DFT results

Formula, Space group, Case, Functional, Substitution energy E_sub [eV]
Cr2CdS4, #141, "Cd-site Sb, 1/4 substitution", PBEsol, 2.08
ZnAuTi4C2, #187, "C-site N, 1/8 substitution", MACE-MPA-0 (machine-learned potential), -1.78